Simulation summary

Task: estimate the TASK result for the (1 0 0) facet of AlInO3 (space group Pnma) (7.9 Å thick film).
Answer: electron affinity 3.54 eV

Task: estimate the TASK result for the (010) surface of Mg2CdTe3 (space group Cc) (20.5 Å film).
Answer: electron affinity 2.60 eV

Task: estimate the LDA result for a two-dimensional structure of ordered MoSSe0.5Te0.5 (remark: doubtful).
Answer: electron affinity 3.73 eV

Task: estimate the HISS result for the (1 0 0) facet of ordered Mg0.25Zn0.75O (space group I4/mmm) (4.3 Å thick film).
Answer: electron affinity 2.68 eV